Within r²SCAN+rVV10, AlEt3 adsorbed on Si(111), with one H on each top Si atom (coverage 0.87 per nm², intact) is found to have a min. d(Al–H), adsorbate Al to surface H of 2.13 Å.